DFT results

Rh3Te4 (space group C2/m), (100) facet, top layer half a layer of Rh, then Te / r²SCAN / isotropic surface stress f (tensile positive) 0.9 N/m
YRh4B4 (space group P4_2/nmc), (100) facet, top layer B, then half a layer of Rh and YRh2B2 / r²SCAN / isotropic surface stress f (tensile positive) 1.4 N/m
NaMoSbO5 (space group P2_1/c), (100) facet, top layer Sb, then O / r²SCAN / isotropic surface stress f (tensile positive) 0.1 N/m
Rb2Pb(SeO4)2 (space group R-3m), (0001) facet, top layer Rb, then 3 O / r²SCAN / isotropic surface stress f (tensile positive) 0.2 N/m
Nb2CrB2 (space group P4/mbm), (100) surface, ending in half a plane of Cr over B / r²SCAN / isotropic surface stress f (tensile positive) 2.6 N/m
Sc4C2As (space group Cmcm), (100) surface, ending in Sc4C2As over Sc4C2As / r²SCAN / isotropic surface stress f (tensile positive) 0.3 N/m
KC6O3NH2Cl2 (space group P-1), (01-1) surface, ending in half a plane of Cl over H / r2SCAN+rVV10 / isotropic surface stress f (tensile positive) 0.0 N/m
Ag4MnSb2S6 (space group P21/c), (001) surface, ending in S over Sb / r²SCAN / isotropic surface stress f (tensile positive) 0.2 N/m
ordered Cd0.5Zn0.5S (space group Cm), (010) facet, top layer CdZnS2, then CdZnS2 / r²SCAN / isotropic surface stress f (tensile positive) 0.2 N/m
Cu2SiS3 (space group Cmc2_1), (100) facet, top layer CuS, then SiS / r²SCAN / isotropic surface stress f (tensile positive) -0.2 N/m
La3Pd4Ge4 (space group Immm), (100) facet, top layer La3Pd4Ge4, then La3Pd4Ge4 / r²SCAN / isotropic surface stress f (tensile positive) 0.9 N/m
C15 LaMg2, (111) facet, top layer half a layer of Mg, then La / r²SCAN / isotropic surface stress f (tensile positive) 0.1 N/m
NiMnO2F2 (space group P2/c), (010) surface, ending in 2 F over Ni / r2SCAN+U / isotropic surface stress f (tensile positive) 0.8 N/m
ordered Mg0.5Zn0.5Te (space group I-42d), (110) facet, top layer Te, then MgZn / r2SCAN+rVV10 / isotropic surface stress f (tensile positive) 0.3 N/m
Ni7B3 (space group P6_3mc), (10-10) facet, top layer Ni, then 2 Ni / r²SCAN / isotropic surface stress f (tensile positive) 2.5 N/m
AuBe5-type ZrNi5 (space group F-43m), (100) facet, top layer half a layer of Ni, then 2 Ni / r²SCAN / isotropic surface stress f (tensile positive) 1.4 N/m
gillespite II (BaFeSi4O10), (001) facet, top layer Ba, then 2 O / r2SCAN+U / isotropic surface stress f (tensile positive) -0.6 N/m
TaCoP (space group Pnma), (210) facet, top layer P, then Ta / r²SCAN / isotropic surface stress f (tensile positive) 3.6 N/m
BaLa2CoS5 (space group I4/mcm), (102) surface, ending in La over S / r²SCAN / isotropic surface stress f (tensile positive) 0.3 N/m
Ca3V2O8 (space group C2/m), (001) facet, top layer Ca, then 3 O / r²SCAN / isotropic surface stress f (tensile positive) -0.5 N/m
Sc3Ni2Si3 (space group Cmcm), (100) facet, top layer Sc3Ni2Si3, then Sc3Ni2Si3 / r²SCAN / isotropic surface stress f (tensile positive) 1.6 N/m
Sr2SiO4 (space group Fddd), (111) facet, top layer Sr, then O / r²SCAN / isotropic surface stress f (tensile positive) 0.8 N/m
Y2ScN3 (space group Immm), (103) facet, top layer Y2ScN3, then Y2ScN3 / r²SCAN / isotropic surface stress f (tensile positive) 2.8 N/m
D019 LaAl3, (10-11) facet, top layer 2 Al, then La / r²SCAN / isotropic surface stress f (tensile positive) 0.3 N/m
Sr2Zn2As3 (space group C2/m), (001) facet, top layer Sr, then As / r²SCAN / isotropic surface stress f (tensile positive) 0.2 N/m
Ca4Pt3Au (space group P4/mmm), (101) facet, top layer half a layer of PtAu, then 2 Ca / r²SCAN / isotropic surface stress f (tensile positive) 1.0 N/m
HoV6Sn6 (space group P6/mmm), (0001) facet, top layer half a layer of Sn, then Sn / r²SCAN / isotropic surface stress f (tensile positive) 2.9 N/m
Cu2ScO4 (space group C2/c), (111) facet, top layer half a layer of Cu, then 2 O / r²SCAN / isotropic surface stress f (tensile positive) 1.7 N/m
Sc3PN (space group Cmcm), (100) facet, top layer Sc3PN, then Sc3PN / r²SCAN / isotropic surface stress f (tensile positive) 0.8 N/m
CuMgZnF6 (space group P4_2nm), (100) facet, top layer 3 F, then CuMgZn / r²SCAN / isotropic surface stress f (tensile positive) 1.5 N/m
ordered Ta0.375Nb0.625 (space group P4/mmm), (100) facet, top layer half a layer of Ta2Nb2, then TaNb3 / r²SCAN / isotropic surface stress f (tensile positive) 1.6 N/m
Ca2Ti3O8 (space group C2/m), (100) facet, top layer Ca, then 4 O / r²SCAN / isotropic surface stress f (tensile positive) -1.1 N/m